DFT results

DFT (PBE) run on Lu3PbS4 (Pm-3m), on the lattice of Lu3ScS4 (remark: without LO-TO splitting) finished: highest zone-center phonon = 289 cm-1
HSE03 run on Sr2AlNbO6 (P4/mmm), on the lattice of Sr2ScNbO6 finished: computed smallest direct gap = 2.338 eV
PET-OMat-S (machine-learned potential) run on In5GaN6 (P3m1) finished: formation energy = -0.02 eV/atom
rSCAN run on rhombohedral CsGeCl3 (R3m), -0.75% uniaxial strain along [1-100] finished: volume = 31.6 Å³/atom
PET-OMAD-S (machine-learned potential) run on CuPt-type In0.5Ga0.5As (remark: without LO-TO splitting) finished: highest zone-center phonon = 240 cm-1
optB88-vdW run on 1T-hafnium diselenide (P-3m1), +3% shear strain between [11-20] and [0001] finished: lowest optical phonon at the zone centre (negative if imaginary) = 87.83 cm⁻¹
SevenNet-l3i5 (machine-learned potential) run on Zn2Na2CS (P4mm) finished: lowest optical phonon at the zone centre (negative if imaginary) = 43.55 cm⁻¹
r2SCAN meta-GGA run on TaLiF3 (P63/mmc), -2.4% uniaxial strain along [1-100], other dimensions held finished: density of states within about 0.2 eV of the Fermi level = 0.937 states/eV per atom, energy relative to the unstrained cell = 1.541 meV/atom, uniaxial stress, positive in tension = -1.288 GPa